Computed values

With r²SCAN, we obtain for rhombohedral La$_{3}$Ir$_{8}$In in R3m, rhombohedral a volume of 19 Å³/atom.
With r2SCAN+U, we obtain for rhombohedral Cs$_{2}$AgPu$_{3}$O$_{12}$ in R-3m, rhombohedral a volume of 18 Å³/atom.